First-principles data

HSE06 run on C12H19BO3 (P-1) finished: theoretical smallest direct gap = 4.87 eV, theoretical Eg (with SOC) = 4.79 eV